First-principles data

Within r2SCAN, the (010) face of monoclinic calcium aluminum oxide CaAl2O4 [No. 11] is found to have a valence band maximum below the vacuum level of 5.6 eV.
The (102) face of tetragonal indium gallium aluminum antimonide InGaAl2Sb4 [No. 121] was studied in r2SCAN+rVV10, where its E_surf equals 0.7 J/m^2.
Within r2SCAN, monoclinic AuAl intermetallic [No. 12] is found to have a mass density of 10.48 g/cm3, a formation energy with respect to competing phases of 56 meV atom⁻¹, a cohesive energy of the solid of 3.86 eV atom⁻¹ and a Fermi-level density of states of 0.25 per eV per atom. In the lab, AuAl (monoclinic B31, P21/m) shows a density of 10.7 g/cm³.
Within r2SCAN, monoclinic NiIrAs2Se2 [No. 7] is found to have a mass density of 8.85 g/cm3, a formation energy with respect to competing phases of 27 meV atom⁻¹, a cohesive energy of the solid of 4.19 eV atom⁻¹ and a Fermi-level density of states of 0.17 per eV per atom.
V12N13 [P-6m2] was studied in r2SCAN, where its elastic shear modulus equals 262 GPa and its elastic modulus (E) equals 629 GPa.
Within r2SCAN, cubic lead zirconium oxide Pb2Zr2O7 [No. 227] is found to have a cell volume per atom of 14 Å³ per atom.
Within HSE06, monoclinic Bi3O4Cl [No. 13] is found to have a calculated minimum direct band gap of 3.59 eV and a calculated electronic band gap Eg with SOC included of 3.27 eV. In the lab, Bi3O4Cl (phase not stated) shows an optical gap of 2.79 eV (powder).
The (0001) surface of Y3Cd2Ga4Ge2 [P-3m1] was studied in r2SCAN, where its E_surf equals 0.7 J/m^2.
Within r2SCAN, the (10-17) face of rhombohedral calcium scandium hafnium nitride CaScHf3N5 [No. 160] is found to have an E_surf of 1.7 J/m^2.
The (111) face of cubic HfOSe [No. 198] was studied in r2SCAN, where its E_surf equals 0.7 J/m^2.
The (210) surface of CeSn3O8 [P2/c] was studied in r2SCAN, where its E_surf equals 1.3 J/m^2.
Within r2SCAN, orthorhombic lead gallium fluoride PbGaF7 [No. 74] is found to have an electronic dielectric permittivity εel (r2SCAN meta-GGA) of 2.25.
A neutral missing N atom in trigonal lithium copper zirconium nitride Li13CuZr7N14 [No. 143] was studied in r2SCAN, where its net magnetic moment of the vacancy supercell relative to the pristine supercell equals 0.00 μ_B.
The (0001) surface of Ba5SrMg2Si4O16 [P3m1] was studied in r2SCAN, where its E_surf equals 0.9 J/m^2.
Within r2SCAN, Cd30SnSe21S11 [Cm] is found to have a formation energy of -0.7 eV atom⁻¹.
Within r2SCAN, B6PoO12 [R-3] is found to have a magnetization M of 0.0 Bohr magnetons per atom.